| compound | space group | theory | remark | result |
|---|---|---|---|---|
| AlRu2Th2 | C2/c | BEEF-vdW | - | magnetic moment 0.0 μB per atom |
| As2MoRu | P21/m | DFT (r2SCAN) | - | volume 16 Å³ per atom |
| sodium-doped SnS (10^18.52 cm⁻³) codoped with lead (10^18.4 cm⁻³) and grown at T = 300 °C with anion share 1 | - | r²SCAN | an upper limit | log10 of the compensating charge per cm³ 12 |
| GdY2Zn3 | P4/mmm | DFT (r2SCAN) | - | formation energy -0.4 eV per atom |